DFT results

AuBiOS (Cmme, no. 67), point defect Mg$_{\mathrm{Bi}}$, 1/8 substitution; r2SCAN; density of electronic states g(E) within roughly 0.4 eV on either side of the Fermi level 0.123 states/eV per atom